{"formula": "(10-10)-oriented ordered CdS0.5Se0.5 surface", "sg": "#186", "case": "7.3 Å slab", "xc": "GGA-PBEsol", "ionization potential [eV]": 5.69}
{"formula": "Hf3TaSi8", "sg": "C222", "case": "neutral Hf vacancy (next to 2 Hf, 10 Si and 2 Ta), 24-atom cell", "xc": "LDA", "density of electronic states g(E) within roughly 0.4 eV on either side of the Fermi level [states/eV per atom]": 0.348}